DFT results

Formula; System; Theory; Remark; Electric quadrupole coupling constant C_Q of the O-17 nucleus [MHz]
amorphous InGaZnO4 of low density (5.53 g/cm³); "O atom (bonded to 1 In, 2 Ga and 1 Zn; 3.96 Å from the defect) at interstitial H (charge -1; as a hydroxyl; nearest metals In at 2.5 Å, Ga at 2.6 Å, In at 2.8 Å, In at 2.8 Å and Zn at 2.9 Å)"; LAK on r2SCAN geometries; "such values missed their lab check; a learned potential made the glass; it may ionize in a larger cell; metals trap two of the electrons, and in HSE06 such forms are almost never as stable as charge +1"; 1.47